Task: estimate the DFT-PBEsol result for Rb2AgPO4 in P21/m.
Answer: minimum first-shell distance around P 1.550 Å and longest P bond length in the first coordination shell 1.570 Å

Q: What does DFT-PBEsol give for HfWAlC in P6̄m2, hexagonal (at p = 2 GPa)?
A: The unit-cell edge length a is 3.095 Å, the unit cell dimension c is 13.79 Å, the ρ is 11.65 g/cc, the nearest-neighbor distance averaged over all atoms is 2.328 Å, the minimum first-shell distance around Al is 2.768 Å and the longest Al bond length in the first coordination shell is 3.095 Å.